Task: estimate the PBE+D3(BJ) result for Ga3PAs2 (P3m1, trigonal) (+1.5% biaxial strain in the (0001) plane).
Answer: calculated electronic band gap 0.36 eV

Q: What does PBEsol give for Mn2ZnAl (P4/mmm, tetragonal) (-0.8% uniaxial strain along [001])?
A: The calculated electronic band gap is 0.00 eV.

Task: estimate the TPSS result for Cd5ZnSe6 (R3, rhombohedral).
Answer: calculated electronic band gap 0.83 eV

Task: estimate the LDA result for Sn3SiC4 (P-43m, cubic).
Answer: calculated electronic band gap 1.71 eV